4H-SiC (P63mc), Ba on C's site, on the 2b site with 4 Si neighbours at a mean 1.88 Å / DD-RSH-CAM / distance between Ba and its nearest neighbor Si in the +5 charge state 2.70 Å / Ba displacement from the ideal lattice site, charge state +5 0.03 Å / distance between Ba and its nearest neighbor Si in the +4 charge state 2.69 Å / Ba displacement from the ideal lattice site, charge state +4 0.12 Å / distance between Ba and its nearest neighbor Si in the +3 charge state 2.72 Å / Ba displacement from the ideal lattice site, charge state +3 0.05 Å